{"formula": "bare Cu(100)", "case": "reaction Ru(tmm)(CO)3 → Ru(tmm)(CO)2* + CO* (Ru(tmm)(CO)3 = tricarbonyl(trimethylenemethane)ruthenium) at a full inhibitor layer of (dimethylamino)trimethylsilane (bound by SiMe3(NMe2) → SiC5H14N* + ½ H2; 2.0 per nm²), less one molecule per cell,, 1.01 nm² cell, gas at 10 Pa", "xc": "transition-state theory on optB88-vdW//r2SCAN+rVV10", "remark": "not checked against measurements; with estimated vibrations", "Arrhenius activation energy of the reaction from the adsorbed state at 250 °C [eV]": 0.28, "log10 of the rate constant from the adsorbed state in s⁻¹ at 250 °C": 10.4, "log10 of the reverse rate constant in s⁻¹ at 250 °C": 4.9, "base-10 logarithm of the per-site forward rate in s⁻¹ at 250 °C, assuming no reverse reaction": 4.1}
{"formula": "disordered RuO2 layer on Ru(0001), with 3.8 OH per nm² (a model of ruthenium's native oxide)", "case": "reaction O-H* + Ta(NMe2)5 → O-Ta(NMe2)4* + HNMe2 (Ta(NMe2)5 = pentakis(dimethylamido)tantalum), 1.57 nm² cell", "xc": "rev-vdW-DF2//r2SCAN+rVV10", "remark": "not checked against measurements; its electronic state is in doubt; one patch of a glass that a learned potential made", "energy of the adsorbed products relative to the separated reactants [eV]": -2.37, "reaction energy to the fully separated products, referenced to the separated reactants [eV]": -1.74, "reaction energy between isolated reactants and isolated products, surface annealed [eV]": -2.26, "product desorption energy [eV]": 0.63}
{"formula": "bare Mo(110) surface", "case": "reaction Mo(CO)6 → Mo(CO)6* (between the inhibitors) at a full inhibitor layer of (dimethylamino)trimethylsilane (bound by SiMe3(NMe2) → SiC5H14N* + ½ H2; 2.0 per nm²), cell footprint 1.54 nm², gas pressure set to 10 Pa", "xc": "transition-state theory on optB88-vdW//r2SCAN+rVV10", "remark": "not checked against measurements; from a constrained structure, not a true saddle; its electronic state is in doubt; the inhibitors move aside, over an unknown barrier; the top may be a constrained point on the way into the layer; with estimated vibrations", "log10 of the rate constant from the adsorbed state in s⁻¹ at 250 °C": 2.9}
{"formula": "amorphous WO3 with 4.1 OH per nm² (a model of tungsten's native oxide), carrying the product of O-H* + Ru(acac)3 → O-Ru(acac)2* + Hacac", "case": "reaction Ru(acac)2* + H2 → RuH(acac)* + Hacac, cell footprint 1.46 nm², gas pressure set to 10 Pa", "xc": "transition-state theory on HSE06-D3(BJ)//r2SCAN+rVV10", "remark": "not checked against measurements; an approximate top, which may be no true saddle; an unconfirmed saddle; one patch of a glass that a learned potential made; the precursor's own reaction is doubtful; with estimated vibrations", "log10(r_net / s⁻¹) per site at 150 °C, competing reactions neglected": -12.3, "log10(r_net / s⁻¹) per site at 250 °C, competing reactions neglected": -9.3, "log10(r_net / s⁻¹) per site at 350 °C, competing reactions neglected": -7.3, "log10(r_net / s⁻¹) per site at 450 °C, competing reactions neglected": -5.8}